r2SCAN+rVV10 gives a film of tetragonal CaHCl (001) on orthorhombic InSbS3 (001) a work of separation of 0.21 J/m², a shortest distance across of 3.37 Å and an interface dipole of -0.12 eV.

r2SCAN+rVV10 predicts that P-6m2 MoP(10-11) on Pm-3m Mg3NF3(100) (remark: this method failed a lab check: work of separation) has a work of separation of 1.46 J/m².